TiN(100) (bare) versus OH-terminated a-SiO₂ at 4.1 per nm², initial uptake of tricarbonyl(cycloheptatriene)molybdenum after the inhibitor (dimethylamino)trimethylsilane (100 Pa; a full layer wherever it stays), precursor partial pressure 10 Pa by transition-state theory on rev-vdW-DF2//r2SCAN+rVV10 (no better than guessing on published processes) (remark: this method missed its lab check on sticking probabilities; first steps on ideal surfaces, not a film's selectivity; one patch of a glass that a learned potential made; the slab has a lower form; this approach missed its lab check on selectivity; uptake on SiO2 is rough; uptake on TiN(100) may be too high) => log10 of the uptake rate on TiN(100) over that on SiO2 (150 °C) 26.8